Simulation summary

DFT (r2SCAN) run on a Σ5 twist (100) grain boundary in Cu with O for its tight atom finished: GB expansion e_GB = 0.666 Å, specific resistance AR = 0.502 fΩ m²
DFT (r2SCAN) run on Mo Σ3(111) grain boundary with a vacancy at the loose site (2-fold supercell) finished: GB expansion e_GB = 0.294 Å, specific resistance AR = 0.874 fΩ m²